C2H10Ga2Ge4N2O12 (space group P-1) was studied in r2SCAN+rVV10, where its bandgap pressure coefficient α_P equals 36.8 meV/GPa, its calculated band gap volume deformation potential equals -1.43 eV and its inverse volume compressibility equals 38.7 GPa.